Simulation summary

* SrCuScTe₂S (#63): HSE06 + SOC undoped conductivity over relaxation time (600 K) 0.00049 ×10¹⁸ per Ω m s, undoped conductivity over relaxation time (900 K) 0.017 ×10¹⁸ per Ω m s
* Na3Li3Fe2F12 (Ia-3d): r2SCAN+U magnetic moment 0.00 μB/atom
* Gd₃AlO (#221): r²SCAN highest mode slope 9.8 cm-1/GPa, highest mode Gruneisen parameter 2.09, least Gruneisen parameter of modes from 50 cm-1 0.8, bulk modulus 84 GPa
* C16H14K2N6O5 (C2): r²SCAN refractive indices for light polarised (along b) 1.575, refractive indices for light polarised (at θ = 32° from z and φ = 0° from x) 1.621, refractive indices for light polarised (at θ = 58° from z and φ = 180° from x) 1.711
* CaMo₂O₄ (#59), temperature: 600 K: r2SCAN+U frequency below which heat is carried (50%) 75 cm-1, frequency below which heat is carried (90%) 171 cm-1
* Cs₂In₂(Te₄O₁₀)(TeO₃)₂ (#2): r²SCAN strongest infrared line 694 cm-1, strongest infrared line's intensity 1904 km/mol, total infrared intensity 15266 km/mol, highest polar longitudinal frequency 789 cm-1
* Ba3CaIr2O9 (P-3m1): r²SCAN rms displacement at 298 K (O, c) 0.092 Å, rms displacement at 298 K (O, perpendicular to c) 0.092 Å
* CoC₂N₄H₂ (cobalt hydrogencyanamide) (#58): r²SCAN (remark: without LO-TO splitting) highest zone-center phonon 3455 cm-1